According to DFT (r2SCAN), a Ga atom (bonded to 4 O at 1.82 to 1.83 Å) in amorphous In-Ga-Zn oxide (In:Ga:Zn = 3:2:1) (defect-free, quenched sample 8) (remark: such values missed their lab check; a learned potential made the glass) has a quadrupole interaction constant C_Q of the ⁷¹Ga nucleus of 10.0 MHz and a quadrupole asymmetry parameter η of 0.09.

According to LAK on r2SCAN geometries, a Ga atom (bonded to 4 O; 3.43 Å from the defect) at an O vacancy (charge 0; the missing O was bonded to 3 Ga; nearest metals Ga at 1.7 Å, Ga at 2.2 Å, Ga at 2.2 Å, Ga at 3.4 Å and Ga at 3.5 Å) in a-InGaO (In:Ga = 1:5) (remark: such values missed their lab check; a learned potential made the glass; includes a lasting rearrangement of the glass; the sign means little, as η is near 1) has a quadrupole interaction constant C_Q of the ⁷¹Ga nucleus of -13.6 MHz.

At the LAK on r2SCAN geometries level, a Ga atom (with a share of the trapped electrons; neighbours O at 1.91, 1.92 and 1.93 Å; nearest metal Ga at 2.47 Å; 2.02 Å from the defect) at an O vacancy (charge 0; the missing O was bonded to 2 Ga and 1 Zn; nearest metals Ga at 0.9 Å, Ga at 2.0 Å, Zn at 2.2 Å, Zn at 2.9 Å and Ga at 3.2 Å) in In-Ga-Zn oxide (amorphous, 2:3:1 metal atomic ratio) (remark: such values missed their lab check; a learned potential made the glass; includes a lasting rearrangement of the glass; the sign means little, as η is near 1) shows a quadrupole interaction constant C_Q of the ⁷¹Ga nucleus of -22.7 MHz and a quadrupole asymmetry parameter η of 0.99.

According to HSE06 on r2SCAN geometries, a Ga atom (bonded to 4 O at 1.81 to 1.87 Å) (the 3rd highest in coupling of 3 such) in a-GaZnO (Ga:Zn = 5:1) (pristine, quenched model 5) (remark: such values missed their lab check; a learned potential made the glass) has a quadrupole interaction constant C_Q of the ⁷¹Ga nucleus of -16.1 MHz.

At the LAK on r2SCAN geometries level, a Ga atom (with a share of the trapped electrons; neighbours O at 1.87, 1.94 and 1.99 Å; nearest metal Ga at 2.57 Å; 1.54 Å from the defect) at an O vacancy (charge 0; the missing O was bonded to 1 In and 2 Ga; nearest metals Ga at 1.4 Å, Ga at 1.5 Å, In at 3.3 Å, In at 3.4 Å and Ga at 3.5 Å) in In-Ga-Zn oxide (amorphous, 1:2:1 metal atomic ratio) (remark: such values missed their lab check; a learned potential made the glass; includes a lasting rearrangement of the glass) shows a quadrupole interaction constant C_Q of the ⁷¹Ga nucleus of -25.2 MHz and a quadrupole asymmetry parameter η of 0.43.

According to HSE06 on r2SCAN geometries, a Ga atom (bonded to 4 O; 3.44 Å from the defect) at an O vacancy (charge +2; the missing O was bonded to 2 In and 1 Zn; nearest metals Zn at 2.3 Å, In at 2.3 Å, In at 2.8 Å, In at 3.1 Å and In at 3.2 Å) in In-Ga-Zn oxide (amorphous, 2:1:3 metal atomic ratio) (remark: such values missed their lab check; a learned potential made the glass) has a quadrupole interaction constant C_Q of the ⁷¹Ga nucleus of 15.8 MHz.

According to HSE06 on r2SCAN geometries, a Ga atom (bonded to 4 O; 3.87 Å from the defect) at an O vacancy (charge 0; the missing O was bonded to 3 In and 1 Ga; nearest metals Ga at 1.8 Å, In at 2.0 Å, In at 2.0 Å, In at 2.8 Å and In at 3.6 Å) in amorphous In-Ga oxide (In:Ga = 1:2) (remark: such values missed their lab check; a learned potential made the glass) has a quadrupole interaction constant C_Q of the ⁷¹Ga nucleus of -15.6 MHz.

According to HSE06 on r2SCAN geometries, a Ga atom (bonded to 4 O at 1.84 to 1.94 Å) in a-InGaO (In:Ga = 1:1) (pristine, quenched model 7) (remark: such values missed their lab check; a learned potential made the glass; the sign means little, as η is near 1) has a quadrupole interaction constant C_Q of the ⁷¹Ga nucleus of 22.8 MHz.